With r2SCAN+rVV10, we obtain for Pb/W(100) (single adatom) (remark: this method missed its lab check on barriers; the program warned about an electronic state; the slab's magnetism may be an artefact) a hopping diffusion barrier in the easiest direction of 0.868 eV and a barrier for exchange with a surface atom of 1.793 eV.
Calculations on a single Zn atom adsorbed on monolayer MoSe2 with HSE06//r2SCAN+rVV10 (remark: the same calculation in r2SCAN+rVV10 missed its lab check on barriers) yield a hopping diffusion barrier in the easiest direction of 0.006 eV.
With RPBE, we obtain for an isolated Ni adatom on strained Al(111) (in-plane εxx = εyy = −1.5%) (remark: not checked against measurements) a hopping diffusion barrier in the easiest direction of 0.051 eV and a barrier for exchange with a surface atom of 0.456 eV.
Calculations on a single Sb adatom on monolayer 1T-HfS2 with rev-vdW-DF2 (remark: the same calculation in r2SCAN+rVV10 missed its lab check on barriers) yield a hopping diffusion barrier in the easiest direction of 0.194 eV.
With RPBE, we obtain for an isolated W atom adsorbed on Cu(100) covered by two pseudomorphic Pd overlayers (remark: not checked against measurements; the adatom is metastable, as it's lower once it enters or rearranges the surface; it may sink or react before it hops; the adatom is partly embedded, or the surface buckles under it; the added element's arrangement is assumed) a hopping diffusion barrier in the easiest direction of 0.678 eV.
Calculations on Na adatom (single, isolated) on monolayer h-BN with rev-vdW-DF2 (remark: the same calculation in r2SCAN+rVV10 missed its lab check on barriers; a barrier under about 0.01 eV isn't resolved) yield a hopping diffusion barrier in the easiest direction of 0.002 eV.
With PBEsol, we obtain for an adsorbed Pb monomer on Si(100)-(2×1) with one Cl at each end of every surface dimer (remark: the same calculation in r2SCAN+rVV10 missed its lab check on barriers; the adatom is metastable, as it's lower once it enters or rearranges the surface) a hopping diffusion barrier in the easiest direction of 1.006 eV.
With r2SCAN+rVV10, we obtain for B/Rh(110) (single adatom) (remark: this method missed its lab check on barriers; the slab's magnetism may be an artefact) a hopping diffusion barrier in the easiest direction of 0.453 eV and a hopping diffusion barrier in the second easiest direction of 1.309 eV.
Calculations on a single C adatom on clean NiSi(010) (Pnma setting with b as the shortest axis) with rev-vdW-DF2 (remark: the same calculation in r2SCAN+rVV10 missed its lab check on barriers; probably depends on the cell's size; the thin slab distorts; the surface is metastable, as it has a lower form) yield a hopping diffusion barrier in the easiest direction of 1.091 eV.
Calculations on a single Os adatom on monolayer 1T-ZrS2 with r2SCAN+rVV10 (remark: this method missed its lab check on barriers; a lower route may have been missed; assumes that the spin changes freely along the path) yield a hopping diffusion barrier in the easiest direction of 0.881 eV.
Calculations on a single Sn adatom on Mo(211) with PBEsol (remark: the same calculation in r2SCAN+rVV10 missed its lab check on barriers) yield a hopping diffusion barrier in the easiest direction of 0.379 eV, a hopping diffusion barrier in the second easiest direction of 1.690 eV and a barrier for exchange with a surface atom of 1.673 eV.
Calculations on a single Ni adatom on 4H-SiC(0001), with one H on each top Si atom with HSE06//r2SCAN+rVV10 (remark: the same calculation in r2SCAN+rVV10 missed its lab check on barriers) yield a hopping diffusion barrier in the easiest direction of 0.417 eV.
Calculations on a single Al adatom on monolayer WS2 under 1.5% of biaxial tension with HSE06//r2SCAN+rVV10 (remark: the same calculation in r2SCAN+rVV10 missed its lab check on barriers; the program warned about an electronic state; may depend on the cell and k-mesh) yield a hopping diffusion barrier in the easiest direction of 0.263 eV.
Calculations on Pt/Ag(100) (single adatom) with r2SCAN+rVV10 (remark: this method missed its lab check on barriers) yield a hopping diffusion barrier in the easiest direction of 1.121 eV and a barrier for exchange with a surface atom of 0.456 eV.
With PBEsol, we obtain for a single Pd adatom on Hf(0001) (remark: the same calculation in r2SCAN+rVV10 missed its lab check on barriers) a hopping diffusion barrier in the easiest direction of 0.273 eV.
With PBEsol, we obtain for Si_1 on clean GaAs(110) (remark: the same calculation in r2SCAN+rVV10 missed its lab check on barriers; the adatom is metastable, as it's lower once it enters or rearranges the surface) a hopping diffusion barrier in the easiest direction of 0.568 eV and a hopping diffusion barrier in the second easiest direction of 0.933 eV.
Calculations on an isolated Ti adatom on strained Ni(111) (in-plane εxx = εyy = −1.5%) with RPBE (remark: not checked against measurements) yield a hopping diffusion barrier in the easiest direction of 0.107 eV.
With rev-vdW-DF2, we obtain for a single H adatom on bare CoSi2(111), ending in a Si-Co-Si trilayer (remark: the same calculation in r2SCAN+rVV10 missed its lab check on barriers) a hopping diffusion barrier in the easiest direction of 0.505 eV.
With PBEsol, we obtain for an adsorbed In monomer on Ge(100)-(2×1) with one H at each end of every surface dimer (remark: the same calculation in r2SCAN+rVV10 missed its lab check on barriers) a hopping diffusion barrier in the easiest direction of 0.154 eV and a hopping diffusion barrier in the second easiest direction of 0.411 eV.
Calculations on a single Bi atom adsorbed on monolayer WSe2 with PBEsol (remark: the same calculation in r2SCAN+rVV10 missed its lab check on barriers; a closer site of lower spin may have been missed) yield a hopping diffusion barrier in the easiest direction of 0.039 eV.
With rev-vdW-DF2, we obtain for Mn_1 on clean NiAl(110) (remark: the same calculation in r2SCAN+rVV10 missed its lab check on barriers) a hopping diffusion barrier in the easiest direction of 0.423 eV and a hopping diffusion barrier in the second easiest direction of 0.524 eV.
Calculations on a single ruthenium adatom supported on monolayer PtSe2 in the 1T phase with rev-vdW-DF2 (remark: the same calculation in r2SCAN+rVV10 missed its lab check on barriers) yield a hopping diffusion barrier in the easiest direction of 0.895 eV.
With rev-vdW-DF2, we obtain for a single Pt adatom on bare W-terminated WC(0001) (remark: the same calculation in r2SCAN+rVV10 missed its lab check on barriers) a hopping diffusion barrier in the easiest direction of 0.646 eV.
Calculations on an isolated V adatom on clean β-Mo2N(001) with rev-vdW-DF2 (remark: the same calculation in r2SCAN+rVV10 missed its lab check on barriers) yield a hopping diffusion barrier in the easiest direction of 0.635 eV.